Calculated properties

According to r²SCAN, titanium at a Σ5 coincidence-site-lattice symmetric tilt boundary in fcc Rh, (310) plane and [001] tilt axis (areal solute density 1.09 atoms/nm²) (remark: this method missed its lab check) has an impurity segregation energy at its preferred segregation site, relative to its preferred site in bulk rhodium (negative if bound) of -0.18 eV.
At the HSE06 on r2SCAN geometries level, silver interstitial at the 30° Shockley partial in cubic Si (space group Fd-3m) (Burgers vector 1/6⟨112⟩, line along ⟨110⟩, glide plane (111), core structure: glide set, with its core atoms paired along the line, one defect per 15.4 Å of line) (remark: the same calculation in r2SCAN missed its lab check) shows a binding energy to the dislocation in charge state +1 (positive = attractive) of 1.33 eV.
At the ωB97M(2) with measured sublimation enthalpies and rev-vdW-DF2's formation energy of the solid level, the reaction IrF6(g) + 3/2 Al(CH3)3(g) → IrAl(s) + 1/2 AlF3(g) + 9/2 CH3F(g) (remark: the same calculation in ωB97M-V missed its lab check) shows a heat of reaction at 298 K (ΔH) of -8.25 eV.
At the r2SCAN-D4//PBE0-D3(BJ) level, the gas-phase reaction Ti(C5Me5)(NMe2)3 → Ti(C5Me5)H(NMe2)2 + MeN=CH2 (remark: not checked against measurements) shows a ΔH(298 K) of reaction of 167.6 kJ/mol.